{"formula": "gas-phase reaction Al(CH3CH(CH3)O)(N(CH3)2)2 → Al(N(CH3)2)2(CH3CHO) + CH3", "xc": "r2SCAN-D4//PBE0-D3(BJ)", "remark": "not checked against measurements", "molar reaction enthalpy at 298 K [kJ/mol]": 319.3}
{"formula": "gas-phase reaction TiCp(OMe)3 + H2 → TiH(OMe)3 + CpH", "xc": "ωB97M(2)//PBE0-D3(BJ)", "remark": "not checked against measurements", "enthalpy change of the reaction at 298 K [kJ/mol]": 144.9}
{"formula": "addition reaction RuO4 + H2O → RuO3(OH)2 in the gas phase", "xc": "ωB97M-V//ωB97X-D3(BJ)", "remark": "not checked against measurements; a species has a lower, rearranged form", "ΔH of reaction at 298 K [kJ/mol]": 104.1, "free enthalpy of reaction ΔrG at 100 °C and 1 bar [kJ/mol]": 153.9, "free enthalpy of reaction ΔrG at 200 °C and 1 bar [kJ/mol]": 167.5, "free enthalpy of reaction ΔrG at 300 °C and 1 bar [kJ/mol]": 181.0, "free enthalpy of reaction ΔrG at 400 °C and 1 bar [kJ/mol]": 194.3}
{"formula": "gas-phase reaction ZnCl2 → ZnCl + Cl", "xc": "r2SCAN+rVV10//PBE0-D3(BJ)", "molar reaction enthalpy at 298 K [kJ/mol]": 426.7}